Computed values

A 2D sheet of monoclinic Mo2S3Te in P21/m (number of layers: 1) was studied in HSE06 (remark: doubtful), where its IP equals 5.43 eV.
Within HSEsol, monoclinic Al4PAs2Sb in Cm is found to have a theoretical bandgap of 1.43 eV.
Within PBE, a (001)-oriented orthorhombic Ti2NbN3 surface in Immm (9.2 Å slab) is found to have a WF of 3.44 eV.
Within revPBE+D3(BJ), rhombohedral Al3InSb3As in R3m is found to have a conduction-band effective mass of 0.15 mₑ.